Computed values

When Na2LiGaP2 in Ibam is calculated with r2SCAN shifted to the HSE06 gap, the refractive index na at 589 nm is 2.89, the refractive index along the b axis at 589 nm is 2.84 and the real part of the refractive index for E ∥ c at 589 nm is 3.09. We ran r2SCAN shifted to the HSE06 gap on AlGa2BiS6 in C2/c and found that its principal refractive index at 589 nm (axis close to the bc-plane normal) is 2.70, its refractive index along the b axis at 589 nm is 2.73 and its index of refraction at 589 nm for light polarized 7° from the c-axis is 2.94. We ran r2SCAN+rVV10 shifted to the HSE06 gap on Li2HfO6H6 in R-3 and found that its refractive index perpendicular to the c axis at 589 nm is 1.68 and its real part of the refractive index for E ∥ c at 589 nm is 1.70. When C14H11BrN2O4 in P-1 is calculated with r2SCAN+rVV10 shifted to the HSE06 gap, the index of refraction at 589 nm along a principal axis tilted 32° from b is 1.55, the index of refraction at 589 nm for light polarized 26° from the c-axis is 2.15 and the refractive index at 589 nm in a direction 33° from the a axis is 2.32. We ran r2SCAN shifted to the HSE06 gap on La2OsO5 in I4/m and found that its refractive index perpendicular to the c axis at 589 nm is 2.36 and its real part of the refractive index for E ∥ c at 589 nm is 2.85. When K2SbF5 in P21/c is calculated with r2SCAN shifted to the HSE06 gap, the principal refractive index at 589 nm (axis close to the bc-plane normal) is 1.52, the index of refraction at 589 nm for light polarized 6° from the c-axis is 1.58 and the refractive index along the b axis at 589 nm is 1.58. We ran r2SCAN shifted to the HSE06 gap on Rb2Cu3F8 in C2/m and found that its index of refraction at 589 nm for light polarized 50° from the c-axis is 1.42, its refractive index at 589 nm in a direction 34° from the a axis is 1.45 and its refractive index along the b axis at 589 nm is 1.48. We ran r2SCAN+rVV10 shifted to the HSE06 gap on CH6GeI3N3 in P21/c and found that its index of refraction at 589 nm for light polarized 50° from the c-axis is 2.21, its refractive index at 589 nm in a direction 20° from the a axis is 2.25 and its refractive index along the b axis at 589 nm is 2.26.